DFT results

Q: What does HSE06@PBE give for BiSb3Se2Te4 (010) (Cm, No. 8) (4.2 Å thick film)?
A: The electron affinity χ is 3.28 eV.

Q: What does PBE+D3(BJ) give for a 2D slab of Zn2PBr (P3m1, No. 156) (1 layer thick) (remark: doubtful)?
A: The electron affinity χ is 3.85 eV.

Q: What does r2SCAN give for the (010) surface of Mg5ZnO6 (Cmmm) (6.3 Å film)?
A: The electron affinity χ is 1.65 eV.

Q: What does PBE give for a 2D slab of ordered BiSbSe0.5Te2.5 (remark: doubtful)?
A: The electron affinity χ is 4.44 eV.